formula, system, functional, remark, photon energy at which the O K-edge absorption cross section first reaches 0.25 Mb [eV], O K-edge XAS centroid (528–548 eV) [eV], position of the 1st of 4 absorption peaks at the O K edge [eV], O K-edge photoabsorption peak location (no. 2 of 4) [eV], oxygen K-edge NEXAFS peak position (3rd peak out of 4) [eV], energy position of peak 4 of 4 in the O K-edge X-ray absorption near-edge structure [eV]
a-InGaZnO4 (cooling rate 270 K/ps), "O atom (neighbours In at 2.05 Å (which has 5 O), In at 2.05 Å (5 O), In at 2.10 Å (6 O)), melt-quench model no. 1, without defects, 1 eV smearing, energy calibration from the experimental ZnO peak position", r²SCAN with a full core hole, such values missed their lab check; a learned potential made the glass, 531.27, 538.56, 532.6, 535.8, 539.9, 544.2